Calculated properties

formula, space group, system, functional, remark, result
Ga4N3As, #31, -, r2SCAN+SOC, doubtful, DOS within ~0.4 eV of EF 0.082 states/eV per atom
CsCrTe2, #166, "Te_Cr× defect, supercell size: 28 atoms", PBEsol+DMFT, -, highest long-lived on-site d-electron moment in the paramagnetic (PM) phase 3.541 μB; highest instantaneous on-site magnetic moment of the d electrons 3.720 μB
Ta4MoS10, #160, "vanadium-on-Ta substitution (site 4 of 4), 8.33% V substitution", r2SCAN, -, maximum site-projected spin moment 1.526 μB
Cu4ZrSnS6, #8, -, PBEsol, doubtful: it relaxed to a cell whose proportions differ from the given one's by over 8%, computed VBM–CBM gap 0.1 eV